First-principles data

At the RPBE level, a lone Sn ad-atom on Ni(100) shows a shortest interatomic distance to Ni at the equilibrium adsorption site (lowest in energy) of 2.62 Å, a vertical adatom height in the most favourable adsorption site, referenced to the clean surface's outermost atom of 1.93 Å, a q_Bader at the most stable adsorption site of 0.36 e and a magnitude of the adatom's Hirshfeld magnetic moment (spin only) at the lowest-energy site of 0.13 μ_B.